DFT results

The etch step (*N)2(*NH)Si(CF3) + HF(g) → (*N)2(*NH)SiF + CHF3(g) (HF replacing CF3) on β-phase Si3N4 (0001) surface functionalized with NH2 at 6.0 groups/nm² and NH at 6.0 groups/nm² (computational cell spanning 1.50 nm² in the surface plane) was studied in transition-state theory on HSE06-D3(BJ)//r2SCAN+rVV10 (remark: r2SCAN+rVV10 missed its lab check on barriers; a higher saddle may lie on the way; a lower path may exist), where its decadic logarithm of the barrier-crossing frequency per vacant site in s⁻¹ from the gas at 1 Torr and 250 °C equals -15.9, its decadic logarithm of the barrier-crossing frequency per vacant site in s⁻¹ from the gas at 1 Torr and 600 °C equals -7.8, its log₁₀[k(25 °C)/s⁻¹] for reaction from the adsorbed complex equals -31.4, its log₁₀[k(250 °C)/s⁻¹] for reaction from the adsorbed complex equals -11.8 and its log₁₀[k(600 °C)/s⁻¹] for reaction from the adsorbed complex equals -1.3.
Within transition-state theory on rev-vdW-DF2//r2SCAN+rVV10, the etch step (*O)SiF(CH3)2 + H2O(g) → *OH + SiF(CH3)2(OH)(g) (H2O breaking the last Si-O back bond) on α-cristobalite SiO2(101) surface with 4.9 single silanols/nm² (computational cell spanning 1.63 nm² in the surface plane) (remark: r2SCAN+rVV10 missed its lab check on barriers) is found to have a decadic logarithm of the barrier-crossing frequency per vacant site in s⁻¹ from the gas at 1 Torr and 25 °C of -12.5, a decadic logarithm of the barrier-crossing frequency per vacant site in s⁻¹ from the gas at 1 Torr and 250 °C of -6.4, a decadic logarithm of the barrier-crossing frequency per vacant site in s⁻¹ from the gas at 1 Torr and 600 °C of -3.1, a log₁₀[k(25 °C)/s⁻¹] for reaction from the adsorbed complex of -11.6, a log₁₀[k(250 °C)/s⁻¹] for reaction from the adsorbed complex of -1.5 and a log₁₀[k(600 °C)/s⁻¹] for reaction from the adsorbed complex of 3.9.
The etch step CF4(g) → CF3 (on 1 Si) + F (on 1 Si), with the surface's Si-Si parted (CF4 breaking its C-F bond) on bare Si(111), with adatoms and rest atoms (2×2) (1.54 nm² cell) was studied in transition-state theory on HSE06-D3(BJ)//r2SCAN+rVV10 (remark: not checked against measurements; a spin crossing wasn't calculated), where its common logarithm of the reaction frequency per free site in s⁻¹ at 25 °C, gas supplied at 1 Torr equals -24.5, its common logarithm of the reaction frequency per free site in s⁻¹ at 250 °C, gas supplied at 1 Torr equals -12.5, its common logarithm of the reaction frequency per free site in s⁻¹ at 600 °C, gas supplied at 1 Torr equals -6.0, its log10 of the rate coefficient in s⁻¹ for crossing the activation barrier from the adsorbed state, 25 °C equals -16.9 and its log10 of the rate coefficient in s⁻¹ for crossing the activation barrier from the adsorbed state, 250 °C equals -4.2.
The etch step (*Ge)(*GeH)2Ge• + CF4(g) → (*Ge)(*GeH)2GeF + CF3(g) (the dangling bond taking F from CF4) on (110) surface of germanium with every outermost atom terminated by a single hydrogen atom (computational cell spanning 1.36 nm² in the surface plane) was studied in transition-state theory on HSE06-D3(BJ)//r2SCAN+rVV10 (remark: this method missed its lab check on barriers; semilocal DFT tends to lower or remove radicals' barriers), where its decadic logarithm of the barrier-crossing frequency per vacant site in s⁻¹ from the gas at 1 Torr and 25 °C equals -24.1, its decadic logarithm of the barrier-crossing frequency per vacant site in s⁻¹ from the gas at 1 Torr and 250 °C equals -12.2, its decadic logarithm of the barrier-crossing frequency per vacant site in s⁻¹ from the gas at 1 Torr and 600 °C equals -5.6 and its log₁₀[k(25 °C)/s⁻¹] for reaction from the adsorbed complex equals -15.7.